Calculated properties

## SrAg2S2 in P-3m1, #164
HLE17 results
hole mass (harmonic mean over directions): 0.556 m_e

## Li6AsPS2Se6 in Cm
DFT-HSE06 results
density: 3.163 g/cm³
mean distance to the nearest neighbour: 2.293 Å
lattice constant a: 10.55 Å
lattice constant b: 8.269 Å
lattice constant c: 8.249 Å
β of the conventional cell: 90.87 °

## Ca5GaGe2 in I4/mcm, #140, neutral gallium vacancy, supercell of 32 atoms
DFT-r2SCAN results
mean outward shift of the defect site's first shell of neighbours: 0.127 Å
largest shift of a host atom: 0.143 Å

## Cd4Hf3SnO12 in P-1, #2
DFT-r2SCAN results
mean electron mass: 0.30 m_e

## Y3Rh2In (110) surface in P4/mmm, #123, 9.5 Å thick
rev-vdW-DF2 results
calculated band gap: 0.00 eV

## SO3 (sulfur trioxide) in P2_1/c, #14, phosphorus incorporated on the oxygen sublattice (site 2 of 3), substitution level 1/24
r2SCAN+rVV10 results
remark: doubtful: the cells may differ in a second way, such as a distortion that only some of them made, so their differences needn't come from the stated change
substitution energy: 4.83 eV

## LuAlLa6O2 in Pmma, #51
r2SCAN+D3(BJ) results
density of states within about 0.4 eV of the Fermi level: 0.815 states/eV per atom

## Ba2MgAu3Zn4 in P-4m2, #115, neutral gold vacancy (4-fold site), supercell of 30 atoms
DFT-PBEsol results
density of states within about 0.4 eV of the Fermi level: 0.553 states/eV per atom

## Ti3Pt4Si4 in C2/m, #12, neutral platinum self-interstitial, supercell size: 33 atoms, reference: pure elements
PET-OMAD-S (machine-learned potential) results
defect formation energy: 0.99 eV

## CaBiO2Cl (010) surface in P2_1/m, #11, 10.2 Å thick
SCAN+rVV10 results
electron affinity: 2.36 eV

## SnGe6Si in Pm
DFT-r2SCAN results
calculated gap between filled and empty levels: 0.000 eV

## AlB2-type MgB2 in P6/mmm, Re substituting for Mg, 1 in 24
r2SCAN+SOC results
remark: doubtful: it includes the strain energy of another functional's geometry
substitution energy: -0.47 eV

## Ag7Al in C2/m, neutral Ag vacancy (next to 10 Ag and 2 Al), 32-atom cell
DFT (LDA) results
density of states within about 0.4 eV of the Fermi level: 0.293 states/eV per atom

## Y2Sc2AlN5 (100) surface in C2/m, #12, 14.1 Å thick
HISS results
calculated band gap: 0.42 eV

## Hf2Nb2CN2 in Imm2, #44, neutral nitrogen vacancy (site 1 of 2), supercell of 35 atoms
DFT-HSE06 results
density of states within about 0.4 eV of the Fermi level: 0.315 states/eV per atom

## Ta5Ru6Pt in Immm, (010) surface, 10.2 Å film
BEEF-vdW results
density of states within about 0.2 eV of the Fermi level: 0.599 states/eV per atom